Calculated properties

H6 Ir1 Na1 Pb1 in F$\bar{4}$3m, cubic, antimony incorporated on the lead sublattice, 1 in 4 by HISS -> calculated widest gap near the Fermi level 1.490 eV, calculated gap between filled and empty levels 1.105 eV, net spin moment of the cell 1 μB, largest spin moment on one atom 0.250 μB
Ruddlesden-Popper barium orthostannate, selenium incorporated on the oxygen sublattice (next to 2 Sn), 1 in 20 by GW (G0W0@r²SCAN) -> calculated widest gap near the Fermi level 4.087 eV, calculated gap between filled and empty levels 4.087 eV